| Crystal | Symmetry | Functional | D(E_F) with spin-orbit interaction [per eV per atom] |
|---|---|---|---|
| Ca4Au5Ge2 | P2/m, #10 | DFT (r2SCAN) | 0.40 |
| SnP4 | P2_1/c, #14 | DFT (r2SCAN) | 0.18 |
| PdPt4Cu4 | I4/mmm | DFT (r2SCAN) | 0.61 |
| Y4SbSe3 | Cmmm, #65 | r²SCAN+rVV10 | 0.42 |